At the r2SCAN meta-GGA level, Sn2Hf (Fddd, No. 70) shows an E_f of -0.26 eV/atom.

At the r2SCAN meta-GGA level, CmZnAl3 (I4mm, No. 107) shows an E_f of -0.36 eV/atom.